[r2SCAN+rVV10//rev-vdW-DF2] NH3* → NH2* + H* on Ir(211) at a MeCp precoverage of 1.6 nm⁻², 1.82 nm² surface supercell (remark: not checked against measurements): energy change of the surface reaction, each species adsorbed on its own = -0.80 eV
[r2SCAN+rVV10] glassy Zr2Al2O7, reaction Zr-O + H2 → Zr-H + H-O of one molecule with one Zr-O bond, at one representative 2.16 Å Zr–O bond, attacked Zr coordinated by 6 O, leaving O by 1 Al and 2 Zr at 117° and 125° to that bond (remark: this method missed its lab check on reaction energies; a learned potential made the glass; other bonds change too; the search is unsure in glasses with a metal; the attacked bond doesn't fully break): ΔE_r with respect to the isolated gas molecule and the empty glass host (exothermic if < 0) = 1.64 eV
[RPBE//rev-vdW-DF2] dissociation step *CCCC → *CCC + *C on the (110) facet of RuAl terminated by both Al and Ru (remark: not checked against measurements): energy change of the surface reaction, each species adsorbed on its own = -0.12 eV
[optB88-vdW//rev-vdW-DF2] the reaction PF3* → PF2* + F* on Mo/Si-terminated tetragonal MoSi2(110) (remark: not checked against measurements): energy change of the surface reaction, each species adsorbed on its own = 0.22 eV
[r2SCAN+rVV10//rev-vdW-DF2] surface reaction BCl(ads) → B(ads) + Cl(ads) on Rh(100) (remark: not checked against measurements): energy change of the surface reaction, each species adsorbed on its own = -0.98 eV
[r2SCAN on r2SCAN+rVV10 geometries] organosilicate glass (SiCOH) with one methyl group to three Si (modelled as Si30C10O55H30), reaction Si-CH3 + H2S → Si-SH + CH4 of one molecule with one Si-CH3 bond, at one 1.84 Å bond picked for a low transition state, with the attacked Si bonded to 3 O and 1 C, and the leaving C to 3 H and 1 Si at angles of 111°, 111° and 111° to the bond (remark: the same calculation in r2SCAN+rVV10 missed its lab check on reaction energies; the glass is a bond-switching model): reaction energy ΔE (from the isolated molecule and bare glass, byproduct released as gas, negative if favorable) = -0.61 eV
[r2SCAN+rVV10//rev-vdW-DF2] the reaction Ni(CH2CHCH2)* → Ni(CH2CHCH)* + H* on Ni/Si-terminated NiSi(010) (axes b < a < c) (remark: this method puts whole depositions too far uphill): energy change of the surface reaction, each species adsorbed on its own = 0.10 eV
[r2SCAN+rVV10] SiO2(101) surface (α-cristobalite) bearing 4.9 OH/nm² as single silanols, reaction O-VO(OiPr)2* → O-VO(OH)(OiPr)* + MeCH=CH2 (alkene elimination; following O-H* + VO(OiPr)3 → O-VO(OiPr)2* + iPrOH; the grafted V is bonded to one O of the surface), surface cell area 1.63 nm² (remark: not checked against measurements): overall reaction energy, products separated = 1.28 eV, reaction energy including product desorption, at the best site found = 1.03 eV, pre-desorption reaction energy (to adsorbed products) = 0.77 eV, ΔE_des of the gaseous product = 0.51 eV
[r2SCAN+rVV10//rev-vdW-DF2] reaction HCl* → Cl* + H* on Si-terminated TaSi2(10-12) precovered with 5.9 Si per nm², 1.53 nm² surface supercell (remark: not checked against measurements; the search may have missed a lower arrangement of the layer): energy change of the surface reaction, each species adsorbed on its own = -1.40 eV
[r2SCAN+rVV10//rev-vdW-DF2] reaction Ti(NH3)CpCl* → Ti(NH2)CpCl* + H* on N/Ti-terminated TiN(100) (remark: this method puts whole depositions too far uphill): energy change of the surface reaction, each species adsorbed on its own = -0.72 eV
[RPBE//rev-vdW-DF2] reaction Ir(Me-amd)(CO)* → Ir(Me-amd)* + CO* on Si-terminated IrSi(011) (axes b < a < c) precovered with 15.3 Si per nm², 1.57 nm² cell, Me-amd: N,N'-dimethylacetamidinate (remark: this method puts whole depositions too far uphill; the surface itself rearranges; the layer rearranges into a higher form than its reference, and a lower one may exist; the layer is metastable): energy change of the surface reaction, each species adsorbed on its own = 0.49 eV
[optB88-vdW//rev-vdW-DF2] reaction CuI* + Al* → AlI* + Cu* on Al/Cu-terminated θ-CuAl2(101) (remark: this method puts whole depositions too far uphill): energy change of the surface reaction, each species adsorbed on its own = 0.05 eV
[r2SCAN+rVV10//rev-vdW-DF2] reaction HCOOH* → HCO* + OH* on Ru(0001) precovered with 1.3 cod per nm², 1.59 nm² cell, cod: 1,5-cyclooctadiene (remark: not checked against measurements): energy change of the surface reaction, each species adsorbed on its own = -0.58 eV
[HSE06-D3(BJ)//r2SCAN+rVV10] Si(111):Cl with one Cl per top Si, etch step Br2(g) → 2 Br (near the surface, with no covalent bond to it), with none of the surface's bonds parted (the first reaction of Br2 near the Si-Si back bond of (*Si)3SiCl), surface unit cell of 1.15 nm² (remark: not checked against measurements; the path was followed in a higher electronic state): ΔE_rxn (separated reactants → product) = 1.92 eV
[RPBE//r2SCAN+rVV10] bare monoclinic ZrO2(001), etch step *ZrCl2 + HCl(g) → *ZrCl2-Cl + H (on 1 O), where Cl is shared with Zr (HCl splitting its H-Cl bond; once the site has reacted with 2 HCl), 1.07 nm² cell (remark: not checked against measurements; the surface is metastable, as it has a lower form): ΔE (separated reactants → product) = -0.33 eV, energy of the same dissociation from the separated reactants to its lowest product found, which may be bonded otherwise than in the equation = -0.49 eV
[ωB97M-V//r2SCAN+rVV10] GaSb (110) surface, no adsorbates, etch step (*Br)(*SbH)GaBr2 → the surface without it + GaBr3(g) (GaBr3 leaving; once the site has reacted with 3 HBr), surface unit cell of 1.58 nm² (remark: not checked against measurements): ΔE_rxn including desorption of the products = 1.50 eV
[r2SCAN+rVV10] otherwise bare Ge(001)-(2×1), reaction SnH2* → SnH* + H* (decomposition of an adsorbed fragment; the group's H moves to a surface Ge atom that is bonded to its site) bridging neighbouring atoms of two dimers in one row (Ge and Ge), surface cell area 2.56 nm² (remark: not checked against measurements; a state with two lone dangling bonds may have a lower, spin-polarized form; the surface rearranged as it relaxed): net energy change on reaction, ΔE = -0.85 eV
[rev-vdW-DF2] reaction Mo(C6H6)2* + O* → Mo(C6H6)* + cyclo[CH(O)CHCHCHCHCH]* on Mo(321) (remark: this method puts whole depositions too far uphill; an adsorbate's ring lies on the surface, and has nearly left its metal): energy change of the surface reaction, each species adsorbed on its own = 0.85 eV
[rev-vdW-DF2] SiH3CH3* → SiH2CH3* + H* on the Si-terminated Mo5Si3(110) surface (remark: not checked against measurements): energy change of the surface reaction, each species adsorbed on its own = -0.69 eV
[RPBE//rev-vdW-DF2] decomposition Si(CH3)(CHCH2)* → SiCH3* + CH2CH* on CuAl(001) in its η2 phase (Al/Cu-terminated, axes b < c < a) (remark: not checked against measurements): energy change of the surface reaction, each species adsorbed on its own = 0.13 eV
[rev-vdW-DF2] reaction Pt(cod)* → Pt(cyclo[CH2CH2CHCHCH2CHCHCH])* + H* on Pt(111), cod: 1,5-cyclooctadiene (remark: this method puts whole depositions too far uphill): energy change of the surface reaction, each species adsorbed on its own = 0.28 eV
[r2SCAN+rVV10] bare Al(111), reaction TiCl3* → TiCl2* + Cl* (further dissociation; following TiCl4 → TiCl3* + Cl*; the grafted Ti is bonded to three Al of the surface), 1.10 nm² cell (remark: not checked against measurements): net energy change on reaction, ΔE = 0.47 eV
[RPBE//rev-vdW-DF2] the reaction Zr(cyclo[CCHCHCHCH])Cl3* → ZrCl3* + cyclo[CCHCHCHCH]* on Si-terminated ZrSi2(021) (axes c < a < b) (remark: this method puts whole depositions too far uphill): energy change of the surface reaction, each species adsorbed on its own = 0.01 eV
[RPBE//r2SCAN+rVV10] α-AlF3(01-12) at its fivefold site, ligand transfer F* + BCl3 → Cl* + BFCl2, which hands Cl to a top Al atom (originally bonded to 5 F), 1.92 nm² cell (remark: not checked against measurements; the ligand ends on another atom): reaction energy from the strongest-bound state located to the separated products = 0.04 eV